- H2* + Cl* → HCl* + H* step on the Co/Si-terminated (110) facet of CoSi2: rev-vdW-DF2 (remark: not checked against measurements) reaction energy (each species adsorbed separately) 0.96 eV
- W [Im-3m], unsupported nanowire of diameter 0.62 nm with its axis along [100], made, 6 atoms in one repeat length: PBEsol on rescaled r2SCAN geometries (remark: this method missed its lab check on elements' work functions) work function 4.05 eV
- wurtzite AlN with Mg on 8.33% of the cation sites and Sn on 8.33% of the cation sites, stress-free, one quasi-random Al40Mg4Sn4N48 cell: DFT (r2SCAN) (remark: the same calculation in r2SCAN+rVV10 missed its lab check) electromechanical coupling kt² 7.8 %
- low-density amorphous structure of InGaZnO4 at 4.75 grams per cubic centimetre, O atom (neighbours Ga at 1.83 Å (which has 4 O), Zn at 1.86 Å (3 O), Ga at 1.92 Å (3 O); 2.27 Å from the defect) at an O vacancy (charge 0; the missing O was bonded to 1 In, 1 Ga and 1 Zn; nearest metals Ga at 1.5 Å, In at 1.9 Å, Zn at 2.2 Å, Ga at 3.3 Å and Ga at 3.4 Å): r2SCAN with half a core hole (remark: such values missed their lab check; a learned potential made the glass) shift of the onset of the O K-edge absorption (relative to the same atom without the defect) -0.23 eV, shift of the centroid of the O K-edge absorption (relative to the same atom without the defect) 0.00 eV